| Compound | System | Theory | Remark | Reaction energy (from the separated reactants to the adsorbed products) [eV] | Reaction energy (from the separated reactants to the separated products) [eV] | Desorption energy of the gaseous product [eV] |
|---|---|---|---|---|---|---|
| SiOCH, modeled as methylated amorphous SiO2 with 2.8 Si-CH3 and 1.4 OH per nm² | reaction O-H* + Zr(NMe2)4 → O-Zr(NMe2)3* + HNMe2 (Zr(NMe2)4 = tetrakis(dimethylamido)zirconium), 1.45 nm² periodic slab model | r²SCAN+rVV10 | not checked against measurements; one patch of a glass that a learned potential made; the slab may have a lower form | -2.37 | -1.61 | 0.76 |